{"compound": "Ca2AuIn", "space_group": "Fm-3m", "method": "PBE", "calculated band gap [eV]": 0.0}
{"compound": "Ti2Tl2C", "space_group": "P-3m1", "method": "r2SCAN", "density [g/cm³]": 9.86, "cohesive energy [eV/atom]": 4.63, "states at Fermi level [per eV per atom]": 0.567}
{"compound": "Rb2CaSnF6", "space_group": "Fm-3m", "method": "r2SCAN", "density [g/cm³]": 3.86, "energy above competing phases [meV/atom]": 92, "cohesive energy [eV/atom]": 4.33}
{"compound": "NaCaNi2O4", "space_group": "P2/m", "method": "r2SCAN", "volume [Å³/atom]": 10}
{"compound": "LiMgSn4", "space_group": "I4/mcm", "method": "r2SCAN", "formation energy [eV/atom]": 0.0}
{"compound": "Na4Al3Ge3O12I sodalite", "method": "G0W0 with spin-orbit coupling", "calculated band gap [eV]": 6.6}
{"compound": "SrCaHg2", "space_group": "Fm-3m", "system": "wavelength: 633, thickness: 10", "method": "PBEsol, for the best-conducting or the mean polarisation", "energy of the lowest plasmon for the best-conducting or the mean polarisation [eV]": 3.79}
{"compound": "NbNi3", "space_group": "P6_3/mmc", "method": "phonons alone in PBEsol, at 300 K", "mean free path of electrons at 300 K [nm]": 8.6}